crystal	space group	case	functional	remark	result	experiment
cubic PbTiO3	Pm-3m	-	GLLB-SC	doubtful	CBM effective mass 0.87 m_0	-
ordered ScIn0.5Al0.5O3	P-6m2, hexagonal	-	LDA	-	mh* (harmonic average over directions) 1.260 m_0	-
cubic SbRb3	Fm-3m, cubic	-	LDA	doubtful: the gap is so narrow that the bands may be inverted	CBM effective mass 0.08 m_0	-
GeSi2O6	C2, monoclinic	under uniaxial strain of -3% in the [100] direction	PBE0@PBE	-	theoretical bandgap energy 7.13 eV	-
SrTiNi2As2	R3m, rhombohedral	-	PBEsol	-	theoretical density 6.178 g cm⁻³; average distance from each atom to its closest neighbor 2.429 Å; a-axis lattice constant 4.028 Å; length of lattice vector c 23.11 Å; d_avg (As site to first-shell neighbours) 2.422 Å	-
V2SeP	P-6m2, hexagonal	-	PBEsol	-	heat of formation -0.77 eV atom⁻¹	-
ordered Ge0.25Si0.75	C2, monoclinic	under biaxial strain of -3% in the (001) plane	GFN1-xTB (tight binding)	-	lowest optical phonon frequency at Γ (imaginary shown as negative) 65.31 cm^-1	-
TaV3O8	Cmmm, orthorhombic	-	rev-vdW-DF2+U	-	theoretical bandgap energy 0.00 eV	-
LiAgMnF4	P4_122, tetragonal	-	PBE+U	-	largest on-site spin moment 4.670 Bohr magnetons	-
KNaFeF4	I4mm, tetragonal	under uniaxial strain of +1% in the [001] direction	SevenNet-l3i5+D3(BJ) (machine-learned potential)	-	average volume per atom 15.3 Å3/atom	-
PtFe	Pm-3m, cubic	-	LDA	not the ground state	theoretical density 15.73 g cm⁻³; average distance from each atom to its closest neighbor 2.582 Å; a-axis lattice constant 2.981 Å; average Pt-site bond length (8 nearest neighbors) 2.582 Å	PtFe (P4/mmm): density = 15.5 g/cm³ (equiatomic permanent-magnet alloy)
ordered TaNbCTe0.5S0.5	Pmm2, orthorhombic	+3% uniaxial deformation along [010], cell otherwise fixed	revPBE	-	DOS near EF (about ±0.2 eV) 0.355 states/eV per atom; E_strained − E_unstrained 13.75 meV/atom; σ (uniaxial, tension positive) 9.589 GPa	-